Simulation summary

compound, symmetry, theory, average interband contribution to Im(ε) in the 800–2500 nm range
tetragonal Cu2SnSiAs4, "I-4, No. 82", r2SCAN meta-GGA, 19